We ran r2SCAN on a (110) thin film of ordered LaAs0.5Sb0.5 (≈9-Å-thick layer, film plane {100} in the underlying cubic frame) and found that its work function is 3.82 eV.
We ran r2SCAN on the (101) surface of Co3PdNi2 in P4/mmm (9.8 Å film) and found that its work function is 4.48 eV.
When the (11-20) surface of YCuSi in P-6m2 (16.3 Å film) is calculated with HSE06, the work function is 3.95 eV.
We ran optB88-vdW on the (110) surface of Sr3Al2Ge4 in C2/m (11.8 Å film) (remark: doubtful: the differences between the cells may be largely numerical noise or rounding) and found that its work function is 3.26 eV.
When a (001) thin film of YMnGe (~14 Å thick, indexed on the ordered crystal's axes, outermost Y replaced by Ga) is calculated with PBEsol, the work function is 4.76 eV.
When the Zr8N2O (010) surface in C2/m (3.8 Å thick) is calculated with PBEsol, the work function is 3.25 eV.
We ran PBEsol on the NiAgCu4 (10-10) surface in P-3m1 (6.7 Å thick) and found that its work function is 4.69 eV.
When the (11-20) surface of InBi in P-6m2 (5.1 Å film) is calculated with r²SCAN+SOC, the work function is 3.69 eV.